Computed values

Q: What does r2SCAN+rVV10 give for Cs4HTeBr (space group I4mm)?
A: The energy spacing of the two uppermost valence bands is 0.00 eV.

Task: estimate the r²SCAN result for La2Zn2In3 (space group Cmcm).
Answer: bulk modulus 61 GPa

Q: What does r2SCAN+U give for Cu2Mg3(PO4)3 (space group C2/c)?
A: The energy above the convex hull is 0.0 meV/atom and the mass density is 3.70 g/cc.

Q: What does r2SCAN+rVV10 give for Y8SbP3Te4 (space group R-3m)?
A: The zz component of the Sb electric-field-gradient tensor in its principal axis system is 0.95 ×10²¹ V/m², the antimony electric field gradient (EFG) asymmetry parameter is 0.00, the absolute value of the nuclear quadrupole coupling constant of antimony is 12.4 MHz, the highest ν_NQR(Sb) is 3.73 MHz, the zz component of the P electric-field-gradient tensor in its principal axis system is -0.37 ×10²¹ V/m² and the phosphorus electric field gradient (EFG) asymmetry parameter is 0.61.